Computed values

We ran r2SCAN meta-GGA on Y3ZnAl2 (P-3m1) and found that its permittivity at 633 nm (ε1) is 0.87 and its permittivity at 633 nm (ε2) is 28.

When Ca2IrGa3 (R-3m, #166) is calculated with r2SCAN meta-GGA, the states at Fermi level with spin-orbit coupling is 0.40 per eV per atom.